At the RPBE ΔSCF on r2SCAN+rVV10 geometries level, a surface Co atom (bonded to 9 Co, and to Cl of the adsorbate; 0.1 Å above the adsorbate-free surface's top heavy atom; one of 4 alike) beside intact adsorbed ZrCl4 on clean (0001) surface of cobalt (at a coverage of 1.19/nm²) (remark: its lab check passed, but had no case like this; its calibration, in a metal, may not carry over; about the mean of a spin-split line) shows a Co 2p3/2 binding energy (referenced to the Fermi level, calibrated to one measured line) of 778.08 eV.